According to r2SCAN, hcp-Ru STGB (11-21)[1-100] with H solute (solute coverage of one atom per 0.84 nm²) (remark: this method missed its lab check) has a minimum segregation energy over all sites, relative to an interstitial site in bulk Ru (negative if bound) of 0.01 eV.